time-dependent r²SCAN run on orthorhombic Sn₂IrCa in Cmcm, orthorhombic finished: position of the main maximum of −Im(1/ε) in TD-DFT = 15.5 eV
r²SCAN run on (1-21)-oriented triclinic Ir₂Co₁₃ surface in P-1, triclinic finished: WF = 5.13 eV
r²SCAN+U run on perovskite CrYO₃ (remark: without scattering by spins) finished: BTE-calculated LTC along the a axis at 600 K using r2SCAN+U = 4.67 W/(m·K), b-axis κL at 600 K from the phonon BTE with r2SCAN+U = 4.58 W/(m·K), c-axis lattice thermal conductivity at 600 K from the Boltzmann transport equation with r2SCAN+U = 4.70 W/(m·K), phonon thermal conductivity κph in the direction where it is highest, from the Boltzmann equation with r2SCAN+U at 600 K = 4.70 W/(m·K), directionally averaged isotopically pure lattice thermal conductivity κ_lat at 600 K from the Boltzmann transport equation with r²SCAN+U = 4.66 W/(m·K)
PBEsol, at 300 K with vibrations run on ScCo2B2 in I4/mmm finished: vibrationally corrected PBEsol equilibrium volume at 300 K = 10.02 Å³/atom